First-principles data

Within harmonic transition-state theory on r2SCAN+rVV10//rev-vdW-DF2, the elementary step cyclo[C(CHCH2)CH(O)CHCHCHCH]* → cyclo[C(CHCH)CH(O)CHCHCHCH]* + H* on the Ru(10-15) surface (remark: the same calculation in rev-vdW-DF2 missed its lab check on barriers) is found to have a log10 of the forward rate constant in s⁻¹ (200 °C) of 5.8, a log10 of the forward rate constant in s⁻¹ (300 °C) of 7.0, a log10 of the forward rate constant in s⁻¹ (400 °C) of 7.9 and a log10 of the backward rate constant in s⁻¹ (300 °C, per site at unit coverages) of 3.4.